Simulation summary

When AlGa3N4 (R-3m, rhombohedral) is calculated with r2SCAN meta-GGA, the density ρ is 6.670 g/cm3, the nearest-neighbor distance averaged over all atoms is 2.079 angstrom, the lattice parameter a is 2.951 angstrom, the lattice parameter c is 28.93 angstrom and the mean bond length between the Ga site and its 6 nearest neighbours is 2.100 angstrom.
When Hg3Zn3P4 (P-43m) is calculated with DFT (PBE), the density ρ is 7.002 g/cm3, the nearest-neighbor distance averaged over all atoms is 2.583 angstrom, the lattice parameter a is 6.024 angstrom and the mean bond length between the Hg site and its 4 nearest neighbours is 2.744 angstrom.
We ran r2SCAN meta-GGA on HfZr3Se8 (C2/m) and found that its density ρ is 5.750 g/cm3, its nearest-neighbor distance averaged over all atoms is 2.678 angstrom, its lattice parameter a is 16.27 angstrom, its lattice constant b is 3.859 angstrom, its lattice parameter c is 12.16 angstrom and its β (conventional cell) is 124.9 deg.
When ReTaTe4 (P-6m2, hexagonal) is calculated with rev-vdW-DF2, the density ρ is 9.305 g/cm3, the nearest-neighbor distance averaged over all atoms is 2.753 angstrom, the lattice parameter a is 3.657 angstrom, the lattice parameter c is 13.52 angstrom and the mean bond length between the Te site and its 3 nearest neighbours is 2.753 angstrom.
We ran DFT (PBE) on ScInNAs (P3m1, trigonal) and found that its density ρ is 4.958 g/cm3, its nearest-neighbor distance averaged over all atoms is 2.302 angstrom, its lattice parameter a is 3.881 angstrom, its lattice parameter c is 6.386 angstrom and its mean bond length between the Sc site and its 3 nearest neighbours is 2.257 angstrom.
We ran DFT (PBEsol) on Ti2SnPb3O9 (P4/mmm, tetragonal) and found that its density ρ is 8.646 g/cm3, its nearest-neighbor distance averaged over all atoms is 2.123 angstrom, its lattice parameter a is 3.982 angstrom, its lattice parameter c is 11.87 angstrom and its mean bond length between the Sn site and its 6 nearest neighbours is 2.021 angstrom.
We ran DFT (PBEsol) on NbZrSnBaO6 (F-43m, cubic) and found that its density ρ is 6.468 g/cm3, its nearest-neighbor distance averaged over all atoms is 2.193 angstrom, its lattice parameter a is 8.196 angstrom and its mean bond length between the Sn site and its 12 nearest neighbours is 2.898 angstrom.
We ran DFT (PBEsol) on W2HgMgO8 (P2, monoclinic) and found that its density ρ is 8.277 g/cm3, its nearest-neighbor distance averaged over all atoms is 1.902 angstrom, its lattice parameter a is 4.907 angstrom, its lattice constant b is 5.833 angstrom, its lattice parameter c is 5.052 angstrom and its β (conventional cell) is 91.36 deg.
When GaTlPAs (P2221, orthorhombic) is calculated with DFT (PBEsol), the density ρ is 6.365 g/cm3 and the nearest-neighbor distance averaged over all atoms is 2.467 angstrom.
We ran DFT (PBEsol) on LiCu3O2 (R-3m) and found that its density ρ is 5.109 g/cm3, its nearest-neighbor distance averaged over all atoms is 1.820 angstrom, its lattice parameter a is 5.928 angstrom, its lattice parameter c is 7.356 angstrom and its mean bond length between the Li site and its 2 nearest neighbours is 1.812 angstrom.
We ran DFT (PBE) on CuAlO2 (copper(I) aluminate) (P4mm, tetragonal) and found that its density ρ is 4.630 g/cm3, its nearest-neighbor distance averaged over all atoms is 1.952 angstrom, its lattice parameter a is 3.642 angstrom, its lattice parameter c is 3.313 angstrom and its mean bond length between the Al site and its 4 nearest neighbours is 1.822 angstrom. Experiment gives CuAlO2 (delafossite, R-3m) a density of 5.06 g/cm³.
When NaBiTe2 (R-3m) is calculated with DFT (PBE), the density ρ is 6.008 g/cm3, the nearest-neighbor distance averaged over all atoms is 3.201 angstrom, the lattice parameter a is 4.511 angstrom, the lattice parameter c is 22.93 angstrom and the mean bond length between the Na site and its 6 nearest neighbours is 3.290 angstrom.
We ran DFT (PBE) on AlGa5As6 (R3, rhombohedral) and found that its density ρ is 4.825 g/cm3, its nearest-neighbor distance averaged over all atoms is 2.482 angstrom, its lattice parameter a is 7.011 angstrom, its lattice parameter c is 20.01 angstrom and its mean bond length between the As site and its 4 nearest neighbours is 2.486 angstrom.
We ran DFT (PBEsol) on Ga7AlBi8 (P-4m2) and found that its density ρ is 7.139 g/cm3, its nearest-neighbor distance averaged over all atoms is 2.743 angstrom, its lattice parameter a is 4.486 angstrom, its lattice parameter c is 25.28 angstrom and its mean bond length between the Bi site and its 4 nearest neighbours is 2.744 angstrom.
We ran DFT (PBE) on Ga2La (P6/mmm, hexagonal) and found that its density ρ is 6.388 g/cm3, its nearest-neighbor distance averaged over all atoms is 2.783 angstrom, its lattice parameter a is 4.332 angstrom, its lattice parameter c is 4.453 angstrom and its mean bond length between the La site and its 12 nearest neighbours is 3.348 angstrom. When it is measured, a = 4.32, c = 4.427 Å (C32).
We ran DFT (PBEsol) on KLaZr2O6 (P4/mmm) and found that its density ρ is 5.446 g/cm3, its nearest-neighbor distance averaged over all atoms is 2.217 angstrom, its lattice parameter a is 4.093 angstrom, its lattice parameter c is 8.306 angstrom and its mean bond length between the Zr site and its 6 nearest neighbours is 2.072 angstrom.
We ran DFT (PBEsol) on ZrMoN2 (P-6m2) and found that its density ρ is 8.362 g/cm3, its nearest-neighbor distance averaged over all atoms is 2.176 angstrom, its lattice parameter a is 2.976 angstrom, its lattice parameter c is 5.572 angstrom and its mean bond length between the Zr site and its 6 nearest neighbours is 2.289 angstrom.
When ScAlN2 (P3m1) is calculated with DFT (PBE), the density ρ is 3.307 g/cm3, the nearest-neighbor distance averaged over all atoms is 1.966 angstrom, the lattice parameter a is 3.323 angstrom, the lattice parameter c is 10.50 angstrom and the mean bond length between the Al site and its 4 nearest neighbours is 1.964 angstrom.
We ran DFT (PBE) on Zr2GeSiO8 (R3m) and found that its density ρ is 2.284 g/cm3, its nearest-neighbor distance averaged over all atoms is 1.735 angstrom, its lattice parameter a is 5.949 angstrom, its lattice parameter c is 29.25 angstrom and its mean bond length between the Zr site and its 4 nearest neighbours is 1.955 angstrom.
When RuSi (Fm-3m) is calculated with DFT (PBEsol), the density ρ is 7.550 g/cm3, the nearest-neighbor distance averaged over all atoms is 2.422 angstrom, the lattice parameter a is 4.843 angstrom and the smallest separation between any ruthenium atom and another atom is 2.422 angstrom. Measurements on RuSi (FeSi type, P213) find a density of 8.25 g/cm³.
When CsGeI3 (caesium germanium iodide) (Pnma, orthorhombic) is calculated with r2SCAN meta-GGA, the density ρ is 4.619 g/cm3, the nearest-neighbor distance averaged over all atoms is 3.125 angstrom, the lattice parameter a is 10.63 angstrom, the lattice constant b is 4.517 angstrom, the lattice parameter c is 17.56 angstrom and the smallest separation between any cesium atom and another atom is 3.861 angstrom.
We ran DFT (PBE) on VHfN2 (P4/mmm, tetragonal) (remark: not the ground state) and found that its density ρ is 10.12 g/cm3, its nearest-neighbor distance averaged over all atoms is 2.193 angstrom, its lattice parameter a is 3.101 angstrom, its lattice parameter c is 4.393 angstrom and its mean bond length between the V site and its 6 nearest neighbours is 2.194 angstrom.
We ran DFT (PBEsol) on NiCoMoSi6 (P3m1, trigonal) and found that its density ρ is 5.166 g/cm3, its nearest-neighbor distance averaged over all atoms is 2.304 angstrom, its lattice parameter a is 3.682 angstrom, its lattice parameter c is 10.46 angstrom and its mean bond length between the Mo site and its 8 nearest neighbours is 2.579 angstrom.
When LiLaHfTiO6 (F-43m) is calculated with r2SCAN meta-GGA, the density ρ is 6.234 g/cm3, the nearest-neighbor distance averaged over all atoms is 2.118 angstrom, the lattice parameter a is 7.931 angstrom and the mean bond length between the Li site and its 12 nearest neighbours is 2.804 angstrom.